IrAgZnGa (F-43m) (on the lattice of IrRhZnGa) was studied in LDA, where its DOS within ~0.2 eV of E<sub>F</sub> equals 0.355 states/eV per atom and its average Fermi velocity equals 8.595 10⁵ m/s.